Zn5MgO6 in P3m1 by rigid-ion Morse (force field) → V/N 11.7 Å3/atom
PbSi3C2Ge2 in P3m1 by GFN1-xTB (tight binding) → V/N 17.3 Å3/atom